Simulation summary

Crystal & Space group & Method & Result \\
\hline
orthorhombic RbMgCd3Sb3 & Pmm2 & r²SCAN+rVV10 & mean atoms-in-molecules (AIM) charge on Rb 0.80 e; mean atoms-in-molecules (AIM) charge on Mg 1.56 e; mean atoms-in-molecules (AIM) charge on Cd 0.30 e; mean atoms-in-molecules (AIM) charge on Sb -1.08 e \\
monoclinic K2UNp2S6 & C2/m & r²SCAN+rVV10 & formation enthalpy -1.88 eV atom⁻¹ \\
triclinic C15H19NO2 & P-1 & DFT-HSE06 & computed bandgap 5.74 eV \\
monoclinic RbCaPO4 & P21/m & DFT-r2SCAN & volume per atom 15.9 Å³ per atom \\
tetragonal LaCoNiGe2 & I-4m2 & DFT-r2SCAN & reflectance at 450 nm 40 %; reflectance at 550 nm 41 %; reflectance at 633 nm 44 %; reflectance at 650 nm 45 % \\
tetragonal Sc5Ru4Au & P4/mmm & DFT-r2SCAN & Bader volume averaged over Sc sites 10.2 Å³; Bader volume averaged over Ru sites 23.0 Å³; Bader volume averaged over Au sites 25.4 Å³ \\
orthorhombic CsCuAlF6 & Imma & r²SCAN+U & formation enthalpy -3.10 eV atom⁻¹ \\
monoclinic Sc2Zr3C4 & C2/m & DFT-r2SCAN & n(Sc 3d) per atom summed over filled states 1.7; n(Zr 4d) per atom summed over filled states 2.8; n(C 2p) per atom summed over filled states 3.4; barycentre of the filled part of the C 2p band referenced to the Fermi energy -2.29 eV \\
Cr4SnGeN2 & P-6m2 & DFT-r2SCAN & reflectance at 450 nm 48 %; reflectance at 550 nm 51 %; reflectance at 633 nm 54 %; reflectance at 650 nm 54 % \\
Pd(O2)Cl2 & P-1 & r²SCAN+rVV10 & computed Eg (direct) 1.40 eV \\
La2Rh2Zn & P4/mbm & DFT-r2SCAN & electronic density of states at the Fermi level N(EF) 0.63 per eV per atom \\
orthorhombic Sc3CSb & Cmmm & DFT-r2SCAN & Im ε_inter at ħω = 0.5 eV 26; Im ε_inter at ħω = 0.75 eV 24; Im ε_inter at ħω = 1 eV 18; Im ε_inter at ħω = 1.25 eV 13; Im ε_inter at ħω = 1.5 eV 13; Im ε_inter at ħω = 2 eV 12 \\